DFT results

When Pt2Ni2Cu5Al (space group C2) is calculated with r²SCAN, the shortest distance between two atoms is 2.466 Å.